Simulation summary

Within HSE06 on r²SCAN geometries, an In atom (neighbours O at 2.07, 2.16, 2.18 and 2.31 Å; nearest metal Ga at 2.85 Å; 5.14 Å from the defect) with the most spin in its sphere at an O vacancy holding one H (charge 0; as H on metal; the missing O was bonded to 1 In, 1 Ga and 2 Zn; nearest metals Zn at 2.0 Å, Zn at 2.0 Å, Ga at 2.5 Å, In at 2.6 Å and Ga at 3.3 Å) in InGaZnO4 (amorphous) (remark: a learned potential made the glass; this form is never the stable one in HSE06) is found to have a net s spin on the atom (in its PAW sphere) of 0.121 electrons, a net p spin on the atom (in its PAW sphere) of 0.075 electrons and a net d spin on the atom (in its PAW sphere) of 0.011 electrons. An H atom (neighbours Ga at 1.69 Å (which has 2 O), Zn at 1.83 Å (4 O); nearest O at 2.58 and 2.77 Å) at an O vacancy holding one H (charge 0; as H on metal; the missing O was bonded to 2 Ga and 1 Zn; nearest metals Zn at 1.7 Å, Ga at 2.1 Å, Ga at 2.5 Å, Ga at 3.0 Å and Ga at 3.2 Å) in amorphous Ga-Zn-O with Ga:Zn = 2:1 was studied in r²SCAN (remark: a learned potential made the glass; it may ionize in a larger cell; this form is never the stable one in HSE06), where its net s spin on the atom (in its PAW sphere) equals 0.027 electrons. An In atom (neighbours O at 2.15, 2.15, 2.18, 2.18 and 2.39 Å; H at 1.96 Å; nearest metal Zn at 2.87 Å; 1.96 Å from the defect) at an O vacancy holding one H (charge 0; as H on metal; the missing O was bonded to 4 In; nearest metals In at 1.8 Å, In at 2.4 Å, In at 2.7 Å, In at 2.7 Å and Zn at 3.4 Å) in amorphous In-Zn-O with In:Zn = 5:1 was studied in r²SCAN (remark: a learned potential made the glass; it may ionize in a larger cell; this form is never the stable one in HSE06), where its net s spin on the atom (in its PAW sphere) equals 0.002 electrons, its net p spin on the atom (in its PAW sphere) equals 0.004 electrons and its net d spin on the atom (in its PAW sphere) equals 0.003 electrons. An O atom (neighbours Ga at 1.82 Å (which has 4 O), In at 2.09 Å (6 O), In at 2.16 Å (4 O); 3.12 Å from the defect) at an O vacancy (charge +1; the missing O was bonded to 2 In and 1 Ga; nearest metals In at 2.0 Å, Ga at 2.0 Å, In at 2.0 Å, In at 3.5 Å and In at 3.9 Å) in amorphous In-Ga-O with In:Ga = 2:1 was studied in r²SCAN (remark: a learned potential made the glass; the structure isn't a minimum in HSE06; it may ionize in a larger cell; this form is never the stable one in HSE06), where its net s spin on the atom (in its PAW sphere) equals 0.008 electrons and its net p spin on the atom (in its PAW sphere) equals 0.040 electrons. Within HSE06 on r²SCAN geometries, a Ga atom (neighbours O at 1.80, 1.85, 1.88 and 1.93 Å; nearest metal Ga at 2.98 Å; 7.28 Å from the defect) at an O vacancy (charge +1; the missing O was bonded to 3 Ga; nearest metals Ga at 1.9 Å, Ga at 2.2 Å, Ga at 3.1 Å, Ga at 3.1 Å and Ga at 3.2 Å) in Ga2O3 (amorphous) (remark: a learned potential made the glass; this form is never the stable one in HSE06) is found to have a net s spin on the atom (in its PAW sphere) of 0.012 electrons, a net p spin on the atom (in its PAW sphere) of 0.013 electrons and a net d spin on the atom (in its PAW sphere) of 0.003 electrons. Within HSE06 on r²SCAN geometries, a Ga atom (neighbours O at 1.89, 1.91 and 1.91 Å; nearest metal Zn at 2.97 Å; 2.06 Å from the defect) with the most spin in its sphere at an O vacancy holding one H (charge 0; as H on metal; the missing O was bonded to 3 Ga; nearest metals Ga at 2.0 Å, Ga at 2.0 Å, Ga at 2.1 Å, Ga at 3.2 Å and Ga at 3.4 Å) in amorphous Ga-Zn-O with Ga:Zn = 5:1 (remark: a learned potential made the glass; it may ionize in a larger cell; this form is never the stable one in HSE06) is found to have a net s spin on the atom (in its PAW sphere) of 0.221 electrons, a net p spin on the atom (in its PAW sphere) of 0.103 electrons and a net d spin on the atom (in its PAW sphere) of 0.005 electrons. An H atom (neighbours Ga at 1.68 Å (which has 4 O), In at 1.88 Å (4 O); nearest O at 2.43 and 2.44 Å) at an O vacancy with one H 3.4 Å away (charge 0; as H on metal; the missing O was bonded to 2 In and 1 Ga; the metals nearest to the vacant site are In at 2.0 Å, In at 2.1 Å, In at 3.4 Å, In at 3.5 Å and In at 3.7 Å) in amorphous In-Ga-O with In:Ga = 3:1 was studied in r²SCAN (remark: a learned potential made the glass; this form is never the stable one in HSE06), where its net s spin on the atom (in its PAW sphere) equals 0.003 electrons. Within HSE06 on r²SCAN geometries, a Ga atom (neighbours O at 1.88 and 1.90 Å; H at 1.62 Å; nearest metal Zn at 3.07 Å; 1.62 Å from the defect) with the most spin in its sphere at an O vacancy with one H 2.8 Å away (charge 0; as H on metal; the missing O was bonded to 2 In and 1 Ga; the metals nearest to the vacant site are Ga at 1.8 Å, Ga at 2.3 Å, In at 2.4 Å, Zn at 2.5 Å and In at 2.9 Å) in amorphous In-Ga-Zn-O (In:Ga:Zn = 4:2:3) (remark: a learned potential made the glass; it may ionize in a larger cell; this form is never the stable one in HSE06) is found to have a net s spin on the atom (in its PAW sphere) of 0.130 electrons, a net p spin on the atom (in its PAW sphere) of 0.129 electrons and a net d spin on the atom (in its PAW sphere) of 0.003 electrons. An O atom (neighbours Ga at 1.79 Å (which has 3 O), Zn at 1.91 Å (4 O), In at 2.15 Å (5 O); 2.91 Å from the defect) at an O vacancy with one H 3.8 Å away (charge 0; as H on metal; the missing O was bonded to 2 In and 1 Zn; the metals nearest to the vacant site are Zn at 1.6 Å, Ga at 1.8 Å, Zn at 2.2 Å, Zn at 3.1 Å and In at 3.1 Å) in amorphous In-Ga-Zn-O (In:Ga:Zn = 2:1:2) was studied in r²SCAN (remark: a learned potential made the glass; this form is never the stable one in HSE06), where its net s spin on the atom (in its PAW sphere) equals 0.005 electrons and its net p spin on the atom (in its PAW sphere) equals 0.063 electrons. Within HSE06 on r²SCAN geometries, an O atom (neighbours Ga at 1.83 Å (which has 2 O), In at 2.07 Å (5 O), In at 2.08 Å (5 O); 2.58 Å from the defect) at an O vacancy holding one H (charge 0; as H on metal; the missing O was bonded to 3 In; nearest metals Ga at 2.0 Å, In at 2.3 Å, In at 2.3 Å, In at 2.6 Å and In at 3.7 Å) in amorphous In-Ga-Zn-O (In:Ga:Zn = 4:1:1) (remark: a learned potential made the glass; the structure isn't a minimum in HSE06; it may ionize in a larger cell; this form is never the stable one in HSE06) is found to have a net s spin on the atom (in its PAW sphere) of 0.003 electrons and a net p spin on the atom (in its PAW sphere) of 0.057 electrons. A Zn atom (neighbours O at 1.92, 1.94 and 1.97 Å; H at 1.86 Å; nearest metal Zn at 2.95 Å; 1.86 Å from the defect) at an O vacancy holding one H (charge 0; as H on metal; the missing O was bonded to 2 In and 2 Zn; nearest metals In at 1.6 Å, In at 2.1 Å, Zn at 2.3 Å, Zn at 3.1 Å and Zn at 3.5 Å) in amorphous In-Ga-Zn-O (In:Ga:Zn = 5:1:6) was studied in LAK on r²SCAN geometries (remark: a learned potential made the glass; it may ionize in a larger cell; this form is never the stable one in HSE06), where its net s spin on the atom (in its PAW sphere) equals 0.005 electrons, its net p spin on the atom (in its PAW sphere) equals 0.010 electrons and its net d spin on the atom (in its PAW sphere) equals 0.005 electrons. Within LAK on r²SCAN geometries, an H atom (neighbours Ga at 1.68 Å (which has 4 O), Zn at 1.71 Å (4 O), Zn at 2.20 Å (4 O); nearest O at 2.38 and 2.41 Å) at an O vacancy holding one H (charge 0; as H on metal; the missing O was bonded to 2 Ga and 2 Zn; nearest metals Ga at 1.8 Å, Zn at 1.8 Å, Zn at 2.5 Å, Ga at 2.6 Å and Zn at 3.3 Å) in amorphous In-Ga-Zn-O (In:Ga:Zn = 1:1:4) (remark: a learned potential made the glass; it may ionize in a larger cell; this form is never the stable one in HSE06) is found to have a net s spin on the atom (in its PAW sphere) of 0.002 electrons. A Ga atom (neighbours O at 1.92, 1.93 and 2.04 Å; H at 1.54 Å; nearest metal Ga at 3.15 Å; 1.54 Å from the defect) at an O vacancy with one H 2.3 Å away (charge 0; as H on metal; the missing O was bonded to 2 Ga and 1 Zn; the metals nearest to the vacant site are Ga at 1.6 Å, Zn at 2.6 Å, Ga at 2.9 Å, Zn at 3.4 Å and Ga at 3.4 Å) in amorphous In-Ga-Zn-O (In:Ga:Zn = 2:3:1) was studied in r²SCAN (remark: a learned potential made the glass; this form is never the stable one in HSE06), where its net s spin on the atom (in its PAW sphere) equals 0.006 electrons, its net p spin on the atom (in its PAW sphere) equals 0.007 electrons and its net d spin on the atom (in its PAW sphere) equals 0.001 electrons. Within LAK on r²SCAN geometries, an H atom (neighbours Ga at 1.70 Å (which has 5 O), Ga at 1.76 Å (4 O); nearest O at 2.37 and 2.40 Å) at an O vacancy holding one H (charge 0; as H on metal; the missing O was bonded to 4 Ga; nearest metals Ga at 1.7 Å, Ga at 2.0 Å, Ga at 2.1 Å, Ga at 2.1 Å and Ga at 3.3 Å) in amorphous In-Ga-O with In:Ga = 1:2 (remark: a learned potential made the glass; this form is never the stable one in HSE06) is found to have a net s spin on the atom (in its PAW sphere) of 0.002 electrons. Within LAK on r²SCAN geometries, an O atom (neighbours Ga at 1.85 Å (which has 4 O), Ga at 1.90 Å (3 O), Zn at 1.91 Å (3 O); 2.63 Å from the defect) at an O vacancy with one H 3.4 Å away (charge 0; as H on metal; the missing O was bonded to 1 Ga and 3 Zn; the metals nearest to the vacant site are Zn at 1.7 Å, Ga at 1.8 Å, Zn at 2.0 Å, In at 3.2 Å and Ga at 3.5 Å) in amorphous In-Ga-Zn-O (In:Ga:Zn = 3:2:1) (remark: a learned potential made the glass; this form is never the stable one in HSE06) is found to have a net s spin on the atom (in its PAW sphere) of 0.005 electrons and a net p spin on the atom (in its PAW sphere) of 0.061 electrons. An O atom (neighbours Ga at 1.89 Å (which has 3 O), Ga at 1.90 Å (5 O), Ga at 1.93 Å (5 O); 2.57 Å from the defect) at an O vacancy with one H 2.1 Å away (charge 0; as H on metal; the missing O was bonded to 3 Ga; the metals nearest to the vacant site are Ga at 1.7 Å, Ga at 2.2 Å, Ga at 2.4 Å, Ga at 3.2 Å and Ga at 3.4 Å) in amorphous In-Ga oxide (In:Ga = 1:5) was studied in r²SCAN (remark: a learned potential made the glass; this form is never the stable one in HSE06), where its net s spin on the atom (in its PAW sphere) equals 0.007 electrons and its net p spin on the atom (in its PAW sphere) equals 0.065 electrons. Within r²SCAN, an O atom (neighbours Ga at 1.83 Å (which has 3 O), Ga at 1.88 Å (4 O), Ga at 2.00 Å (5 O); 2.79 Å from the defect) at an O vacancy (charge +1; the missing O was bonded to 3 Ga; nearest metals Ga at 1.8 Å, Ga at 1.9 Å, Ga at 2.2 Å, Zn at 2.8 Å and Ga at 3.5 Å) in amorphous In-Ga-Zn-O (In:Ga:Zn = 1:2:1) (remark: a learned potential made the glass; this form is never the stable one in HSE06) is found to have a net s spin on the atom (in its PAW sphere) of 0.006 electrons and a net p spin on the atom (in its PAW sphere) of 0.057 electrons. An O atom (neighbours Ga at 1.96 Å (which has 3 O), In at 2.15 Å (4 O), In at 2.23 Å (5 O), In at 2.35 Å (6 O); 2.56 Å from the defect) at an O vacancy with one H 2.4 Å away (charge 0; as H on metal; the missing O was bonded to 3 In and 1 Ga; the metals nearest to the vacant site are Ga at 1.6 Å, In at 2.3 Å, In at 2.5 Å, In at 3.6 Å and Ga at 3.8 Å) in amorphous In-Ga-Zn-O (In:Ga:Zn = 3:1:1) was studied in r²SCAN (remark: a learned potential made the glass; it may ionize in a larger cell; this form is never the stable one in HSE06), where its net s spin on the atom (in its PAW sphere) equals 0.013 electrons and its net p spin on the atom (in its PAW sphere) equals 0.057 electrons.